Simulation summary

compound & system & method & remark & ⁶⁷Zn quadrupole coupling C_Q (eQV_zz/h) [MHz] & asymmetry parameter of the nuclear quadrupole interaction \\
\hline
am-InGaZnO$_{4}$ & Zn atom (bonded to 4 O; 3.94 Å from the defect) at an O vacancy (charge 0; the missing O was bonded to 2 In, 1 Ga and 1 Zn; nearest metals In at 2.1 Å, Zn at 2.2 Å, In at 2.3 Å, Ga at 2.4 Å and Zn at 3.3 Å) & DFT-r2SCAN & such values missed their lab check; a learned potential made the glass & 31.3 & 0.30 \\